Ag2 Bi1 Sb1 Se4 in Imma, orthorhombic, Te_{Se} defect (next to 3 Ag, 1 Bi and 2 Sb), site fraction 1/16 / r2SCAN / lattice constant a: 8.242 Å / lattice constant b: 8.272 Å / lattice constant c: 11.60 Å / mean distance from the doped site to its 6 nearest neighbours: 2.988 Å / change in volume per atom: 1.215 %
Mo1 Re1 S4, neutral V_{Mo} defect (site 1 of 2) in a sheet, 36-atom supercell / HSE06 (remark: doubtful: a missing or small moment may come from starting with too little spin, or none) / work function: 5.1 eV
(112̄0) Cu2 Nb1 surface in P6/mmm, hexagonal, 10.6 Å thick / LDA (VWN) / density of states within about 0.2 eV of the Fermi level: 0.778 states/eV per atom
(112̄0) C1 Hf2 In1 surface in R3m, rhombohedral, 9.8 Å thick / HSE12s (remark: doubtful: it includes the strain energy of another functional's geometry) / surface energy: 2.4 J/m²